First-principles data

According to r²SCAN+rVV10, a free-standing (010) slab of monoclinic (P21/c) Hf0.5Zr0.5O2 with 6 cation layers (Hf and Zr in alternate planes, with 2 H2O taken up on each face per 27 Å² cell) (remark: not checked against measurements; sensitive to the arrangement of H) has an absolute difference in E_vac between the top and bottom surfaces of 0.02 eV and an ionisation potential shift relative to the clean slab (measured from the bulk valence band maximum, averaged over the two faces) of -2.16 eV.
At the PBEsol on r²SCAN+rVV10 geometries level, a free-standing (-111) slab of monoclinic (P21/c) HfO2 with 5 cation layers (with 2 H2O taken up on each face per 44 Å² cell) (remark: not checked against measurements; sensitive to the arrangement of H) shows an absolute difference in E_vac between the top and bottom surfaces of 0.00 eV.